Simulation summary

* (100) NbMnP surface (Pnma), Nb-terminated, with Nb beneath: r²SCAN work function 4.06 eV
* calcite-type ScBO3, oxygen-site vacancy (V_O): r2SCAN with HSE06 band edges transition level above valence band (+2/+1) 3.59 eV, transition level below conduction band (+2/+1) 2.71 eV, transition level above valence band (+1/0) 3.60 eV, transition level below conduction band (+1/0) 2.69 eV, transition level above valence band (0/-1) 5.67 eV, transition level below conduction band (0/-1) 0.63 eV